We ran PBEsol on Zr2N (space group P4_2/mnm, no. 136) and found that its density of states within about 0.4 eV of the Fermi energy is 0.508 states/eV per atom.

When a sheet of InGaSeTe (two layers, turned 180°, Se over a hollow) is calculated with HSE06@PBE (remark: doubtful), the electron affinity (EA) is 3.51 eV.

We ran PET-OMat-S+D3(BJ) (machine-learned potential) on a freestanding sheet of ordered AlTe0.5Se0.5 (parallel bilayer, Se-on-Al stacking) and found that its bilayer E_bind per unit area is 0.270 J m⁻².

We ran PET-MAD-S 1.6 (machine-learned potential) on ordered Zr0.5Hf0.5Ge (space group Pmmm, no. 47) and found that its highest Gamma-point phonon wavenumber of the calculated cell is 246.6 cm-1.

When ordered Zr0.5Ti0.5SiN2O (space group P1, no. 1) ((2+2) SL) is calculated with PBE, the enthalpy of formation is -1.68 eV atom⁻¹.

We ran PW91 on ZrTaGe2 (space group Pmmm) and found that its density of states within about 0.4 eV of the Fermi energy is 0.497 states/eV per atom.

When a freestanding sheet of SnSSe (two monolayers stacked with a 180° twist, selenium above sulfur) is calculated with PET-MAD-S 1.6+D3(BJ) (machine-learned potential), the bilayer E_bind per unit area is 0.164 J m⁻².

We ran WC on NaAgIn2Se4 (space group I-4, no. 82) ((1+1) SL) and found that its directional harmonic mean hole mass ⟨1/mh*⟩⁻¹ is 0.269 mₑ.

When ordered Hf0.5Zr0.5C (space group P-6m2, no. 187) is calculated with WC, the density of states within about 0.4 eV of the Fermi energy is 0.171 states/eV per atom.

When a freestanding sheet of ordered GaSe0.5S0.5 (two monolayers stacked with a 180° twist, selenium above sulfur) is calculated with HSE06 (remark: doubtful), the electron affinity (EA) is 3.87 eV.

We ran vdW-DF-cx on a freestanding sheet of WSSe (remark: doubtful) and found that its VBM depth below vacuum is 5.24 eV.

We ran LDA on Co2GeSi (space group P21/m) (remark: doubtful: it includes the strain energy of another functional's geometry) and found that its enthalpy of formation is -0.46 eV atom⁻¹.